Simulation summary

r²SCAN with semicore states gives an O atom (bonded to 1 In and 3 Zn at 1.87 to 2.24 Å) in underdense amorphous InGaZnO₄ of density 4.75 g/cm³ (defect-free, quenched sample 3) (remark: such values missed their lab check; a learned potential made the glass) a ¹⁷O QCC (C_Q) of 3.95 MHz.
r²SCAN+rVV10 predicts that the reaction Hf-O + H2 → Hf-H + H-O of one molecule with one Hf-O bond in amorphous HfO2 (at one 2.17 Å bond picked as typical, with the attacked Hf bonded to 7 O, and the leaving O to 4 Hf at angles of 101°, 106° and 130° to the bond, in the product) (remark: a learned potential made the glass; other bonds change too; the attacked bond doesn't fully break) has a Bader effective charge of the Hf being attacked of 2.57 e, a q_Bader(leaving O) of -1.32 e, a partial charge (Bader) on the attacking H of the molecule of -0.52 e and a transferred-H Bader charge of 0.64 e.
rev-vdW-DF2//r²SCAN+rVV10 gives the reaction [CHO2]* + Ru(EtCp)2 → EtCp* + [CHO2]Ru(EtCp) (Ru(EtCp)2 = bis(ethylcyclopentadienyl)ruthenium) at a full inhibitor layer of HCOOH (bound by HCOOH + OH* → CHO2* + H2O; 4.1 per nm²) on amorphous SiO₂ film surface with an areal OH density of 4.1/nm² (1.45 nm² cell) (remark: not checked against measurements; one patch of a glass that a learned potential made; the slab has a lower form) a reaction energy from the separated reactants to the adsorbed products of 1.40 eV and a ΔE, separated reactants → separated products of 2.46 eV.